Computed values

gaseous AsO2 (name: arsenic dioxide) was studied in CCSD(T)//ωB97X-D3(BJ) (remark: not checked against measurements), where its ionisation energy (vertical) equals 11.45 eV, its AIE equals 10.66 eV, its electron affinity (vertical) equals 3.32 eV, its electron affinity E(optimized neutral) − E(optimized anion) equals 3.55 eV and its VDE of the anion equals 3.68 eV.

gaseous ZrCl(OMe)3 (name: chlorotrimethoxozirconium) was studied in B2GP-PLYP-D3(BJ)//ωB97X-D3(BJ) (remark: not checked against measurements), where its ionisation energy (vertical) equals 9.97 eV and its AIE equals 9.52 eV.

Within CCSD(T)//ωB97X-D3(BJ), gaseous SnH2Et2 (name: diethyldihydridotin) (remark: not checked against measurements) is found to have an ionisation energy (vertical) of 9.50 eV and an AIE of 8.63 eV.

Within CCSD(T)//ωB97X-D3(BJ), gaseous GeMe4 (name: tetramethylgermane) (remark: not checked against measurements) is found to have an ionisation energy (vertical) of 10.24 eV and an AIE of 9.11 eV.

gaseous Hf(SH)4 (name: tetrakis(sulfanyl)hafnium) was studied in B2GP-PLYP-D3(BJ)//ωB97X-D3(BJ) (remark: not checked against measurements), where its ionisation energy (vertical) equals 9.77 eV, its AIE equals 9.13 eV, its electron affinity (vertical) equals 0.53 eV, its electron affinity E(optimized neutral) − E(optimized anion) equals 1.11 eV and its VDE of the anion equals 1.51 eV.

gaseous RuEt(CO) (name: carbonyl(ethyl)ruthenium) was studied in CCSD(T)//ωB97X-D3(BJ) (remark: not checked against measurements), where its ionisation energy (vertical) equals 7.34 eV and its electron affinity (vertical) equals 1.05 eV.

gaseous Ga(C5Me5)Me2 (name: dimethyl(pentamethylcyclopentadienyl)gallium) was studied in PBE0-D3(BJ)//ωB97X-D3(BJ) (remark: not checked against measurements), where its ionisation energy (vertical) equals 7.16 eV, its adiabatic IE with rearrangement upon ionization equals 6.66 eV, its adiabatic electron affinity (anion optimises to a rearranged structure) equals 0.10 eV and its vertical detachment energy (VDE) of the structurally rearranged anion equals 1.05 eV.

gaseous Cr(CO)6 (name: hexacarbonylchromium) was studied in B2GP-PLYP-D3(BJ)//ωB97X-D3(BJ), where its ionisation energy (vertical) equals 9.35 eV.